First-principles data

[RPBE] HfZrN₂ [P4/mmm, #123], (001) facet, slab: large: E_ads(H) from RPBE = -0.26 eV
[RPBE] Ca5Zn3 [I4/mcm], (102) surface, slab: large: E_ads(H) from RPBE = -0.64 eV
[RPBE] Ba₃In₄Bi₄ [Immm, #71], (121) facet (remark: relaxed again to a volume 10% larger than its try's): E_ads(H) from RPBE = 0.41 eV, DFT-RPBE OH adsorption energy = -0.85 eV, energy of adsorption of H minus that of OH using the Hammer–Hansen–Nørskov revised PBE (RPBE) functional = 1.26 eV
[RPBE] Pd2Si [P-62m], (11-21) surface: E_ads(H) from RPBE = -0.22 eV, DFT-RPBE OH adsorption energy = -0.46 eV, energy of adsorption of H minus that of OH using the Hammer–Hansen–Nørskov revised PBE (RPBE) functional = 0.24 eV
[RPBE] In₃GaP₄ [P4̄3m, #215], (100) facet: E_ads(H) from RPBE = 0.09 eV
[RPBE] Tb2Mg [I4/mmm], (001) surface: E_ads(H) from RPBE = -0.63 eV, E_ads(S) from RPBE = -3.72 eV, RPBE adsorption energy of H relative to that of S = 3.08 eV
[RPBE] Ag₂GeTe₂Se [Imm2, #44], (010) facet (remark: relaxed again to a volume 10% larger than its try's): E_ads(H) from RPBE = 0.35 eV, DFT-RPBE OOH adsorption energy = 4.387 eV, energy of adsorption of H minus that of OOH using the Hammer–Hansen–Nørskov revised PBE (RPBE) functional = -4.03 eV
[RPBE] CrGeTe3 [R-3], (0001) surface: E_ads(H) from RPBE = 1.00 eV
[RPBE] ZrGe₂ [Cmcm, #63], (021) facet: E_ads(H) from RPBE = 0.02 eV
[RPBE] Zr₄CuO₂ [Cmcm, #63], (010) facet, slab: large: E_ads(H) from RPBE = -0.926 eV
[RPBE] Hf₃ZrC₂ [R3̄m, #166], (0001) facet, slab: large: E_ads(H) from RPBE = -1.24 eV
[RPBE] Ba2Pt3 [Cmce], (010) surface: E_ads(H) from RPBE = -0.275 eV, DFT-RPBE CO adsorption energy = -1.45 eV, energy of adsorption of H minus that of CO using the Hammer–Hansen–Nørskov revised PBE (RPBE) functional = 1.17 eV
[RPBE] Nb2Al [P42/mnm], (110) surface: E_ads(H) from RPBE = -0.937 eV
[RPBE] Nb₂Mn₃Al [P6₃/mmc, #194], (112̄2) facet: E_ads(H) from RPBE = -0.85 eV, E_ads(Cl) from RPBE = -2.00 eV, RPBE adsorption energy of H relative to that of Cl = 1.15 eV
[RPBE] Cu₂HgSnTe₃S [Cm, #8], (001) facet (remark: relaxed again to a volume 9% larger than its try's): E_ads(H) from RPBE = 0.52 eV
[RPBE] Ni₂NbSn [Fm3̄m, #225], (110) facet: E_ads(H) from RPBE = -0.66 eV, DFT-RPBE OH adsorption energy = -1.017 eV, energy of adsorption of H minus that of OH using the Hammer–Hansen–Nørskov revised PBE (RPBE) functional = 0.35 eV
[RPBE] Pt₂Al₃ [P3̄m1, #164], (011̄1) facet: E_ads(H) from RPBE = 0.13 eV
[RPBE] Ru₂O₅ [C2/c, #15], (100) facet, slab: large: E_ads(H) from RPBE = -1.24 eV, DFT-RPBE CH₃ adsorption energy = -0.17 eV, energy of adsorption of H minus that of CH₃ using the Hammer–Hansen–Nørskov revised PBE (RPBE) functional = -1.07 eV
[RPBE] Zr4Ir2N [Fd-3m], (111) surface: E_ads(H) from RPBE = -0.994 eV
[RPBE] MnSi₂ [P4/mmm, #123], (101) facet, slab: large: E_ads(H) from RPBE = -0.32 eV, E_ads(S) from RPBE = -1.18 eV, RPBE adsorption energy of H relative to that of S = 0.86 eV
[RPBE] LaMg₆Ge₂ [P4/mmm, #123], (112) facet: E_ads(H) from RPBE = -0.38 eV
[RPBE] CeRuAsN [P4/nmm, #129], (001) facet: E_ads(H) from RPBE = 0.81 eV, DFT-RPBE OH adsorption energy = -1.52 eV, energy of adsorption of H minus that of OH using the Hammer–Hansen–Nørskov revised PBE (RPBE) functional = 2.32 eV
[RPBE] ZrCuSi₂ [P4/nmm, #129], (100) facet: E_ads(H) from RPBE = -0.71 eV, E_ads(N) from RPBE = -1.23 eV, RPBE adsorption energy of H relative to that of N = 0.52 eV
[RPBE] half-Heusler LiAlSi, (110) facet: E_ads(H) from RPBE = -0.11 eV
[RPBE] CaZr₂Ir₂ [I4/mmm, #139], (100) facet, slab: large: E_ads(H) from RPBE = -0.671 eV
[RPBE] Heusler Co₂MnGa [Fm3̄m, #225], (110) facet: E_ads(H) from RPBE = -0.75 eV, DFT-RPBE OH adsorption energy = -0.54 eV, energy of adsorption of H minus that of OH using the Hammer–Hansen–Nørskov revised PBE (RPBE) functional = -0.22 eV
[RPBE] Heusler Co₂MnGe, (110) facet, slab: large: E_ads(H) from RPBE = -0.75 eV, E_ads(N) from RPBE = -0.73 eV, RPBE adsorption energy of H relative to that of N = -0.02 eV
[RPBE] AgPbCuTe₃ [P2₁/m, #11], (001) facet (remark: relaxed again to a c axis 8% longer than its try's): E_ads(H) from RPBE = 0.154 eV
[RPBE] La3Ir2Cu [Pnma], (001) surface: E_ads(H) from RPBE = -0.57 eV, DFT-RPBE NH adsorption energy = -0.82 eV, energy of adsorption of H minus that of NH using the Hammer–Hansen–Nørskov revised PBE (RPBE) functional = 0.25 eV
[RPBE] FeNi₄Zn₃ [P4/mmm, #123], (001) facet: E_ads(H) from RPBE = -0.25 eV
[RPBE] HfTaGe [I4/mmm], (001) surface, slab: large: E_ads(H) from RPBE = -0.29 eV, E_ads(N) from RPBE = -0.50 eV, RPBE adsorption energy of H relative to that of N = 0.215 eV
[RPBE] Nb₅Ga₃ [I4/mcm, #140]: E_ads(H) from RPBE = -1.03 eV, E_ads(N) from RPBE = -2.37 eV, RPBE adsorption energy of H relative to that of N = 1.34 eV